Computed values

Crystal & Symmetry & Theory & Result & experiment \\
\hline
InGaAl₂O₆ & C2/c, #15 & r2SCAN meta-GGA & density 4.79 g/cm³; energy above competing phases 104 meV/atom; cohesive energy 5.48 eV/atom & - \\
YZrN₂ & R3̄m, #166 & r2SCAN meta-GGA & density 6.57 g/cm³; energy above competing phases -7 meV/atom; cohesive energy 6.82 eV/atom; states at Fermi level 0.23 per eV per atom & - \\
Co₄Rh₄Si & I4/mmm, #139 & r2SCAN meta-GGA & density 9.90 g/cm³; energy above competing phases 79 meV/atom; cohesive energy 5.20 eV/atom; states at Fermi level 0.84 per eV per atom & - \\
Mg₂Si₂AsP₃ & C2, #5 & r2SCAN meta-GGA & density 2.64 g/cm³; energy above competing phases 3 meV/atom; cohesive energy 3.72 eV/atom & - \\
Ga₃AlN₄ & Pm, #6 & r²SCAN+rVV10 & density 5.48 g/cm³; energy above competing phases 4 meV/atom; cohesive energy 4.95 eV/atom & - \\
GeNbTe₆ & C2/m, #12 & r2SCAN meta-GGA & density 6.24 g/cm³; energy above competing phases 32 meV/atom; cohesive energy 3.22 eV/atom; states at Fermi level 0.31 per eV per atom & - \\
MoNi₉Ga₂ & P4/mmm, #123 & r2SCAN meta-GGA & density 9.43 g/cm³; energy above competing phases -1 meV/atom; cohesive energy 4.64 eV/atom; states at Fermi level 0.38 per eV per atom & - \\
BiGeTe₃ & P3̄1m, #162 & rVV10 & density 6.28 g/cm³; energy above competing phases 18 meV/atom; states at Fermi level 0.02 per eV per atom & - \\
Y₂Cr₂C₃ & C2/m, #12 & r2SCAN meta-GGA & density 5.59 g/cm³; energy above competing phases -9 meV/atom; cohesive energy 5.78 eV/atom; states at Fermi level 0.41 per eV per atom & - \\
manganese mononitride & F4̄3m, #216 & r²SCAN+rVV10 & density 5.27 g/cm³; energy above competing phases 173 meV/atom; cohesive energy 4.62 eV/atom; states at Fermi level 0.70 per eV per atom & - \\
Rb₂HfS₃ & Pnma, #62 & r2SCAN meta-GGA & density 3.99 g/cm³; energy above competing phases -70 meV/atom; cohesive energy 4.52 eV/atom & - \\
Fe4Co5 & I4/mmm & r2SCAN meta-GGA & density 8.42 g/cm³; energy above competing phases -2 meV/atom; cohesive energy 4.90 eV/atom; states at Fermi level 0.33 per eV per atom & - \\
chalcopyrite magnesium germanium arsenide & - & r²SCAN+rVV10 & density 4.20 g/cm³; energy above competing phases 13 meV/atom; cohesive energy 3.35 eV/atom & - \\
Co₃Si & Fm3̄m, #225 & r2SCAN meta-GGA & density 7.99 g/cm³; energy above competing phases -1 meV/atom; cohesive energy 4.95 eV/atom; states at Fermi level 0.70 per eV per atom & - \\
TiAl₂ & Pnma, #62 & r2SCAN meta-GGA & density 3.56 g/cm³; cohesive energy 4.39 eV/atom; states at Fermi level 0.445 per eV per atom & TiAl2 (I41/amd): density = 3.512 g/cm³ (X-ray density) \\
In₃AlN₄ & Cm, #8 & r2SCAN meta-GGA & density 6.26 g/cm³; energy above competing phases 69 meV/atom; cohesive energy 4.16 eV/atom & - \\
half-Heusler yttrium palladium bismuthide & - & r2SCAN meta-GGA & density 8.99 g/cm³; energy above competing phases -144 meV/atom; cohesive energy 4.55 eV/atom & - \\
strontium trisulfide & P4̄2₁m, #113 & r2SCAN meta-GGA & density 3.38 g/cm³; energy above competing phases 40 meV/atom; cohesive energy 3.86 eV/atom & - \\